According to r²SCAN, a (010) slab of BiTaO₄ (bismuth tantalum oxide) (#8) (7.9 Å thick film) has a surface energy of 0.56 J/m².
At the r²SCAN level, Cd₃Li₂MgSc₂Te₈ (#5) shows a mean electron mass of 0.51 electron masses.